DFT results

RPBE ΔSCF on r2SCAN+rVV10 geometries run on bare Ru(0001), surface Ru atom (bonded to H and 9 Ru; level with the adsorbate-free surface's top heavy atom; one of 2 alike) beside reacted BuSH (split into C4H9S (on Ru) and H (on Ru)), coverage 0.99 per nm² (remark: its lab check passed, but had no case like this; other products may be lower) finished: Ru 3d5/2 core-level binding energy (CLBE, Fermi-level reference, aligned to one measured peak) = 279.67 eV, Ru 3d5/2 chemical shift referenced to the substrate's own Ru 3d5/2 line = -0.33 eV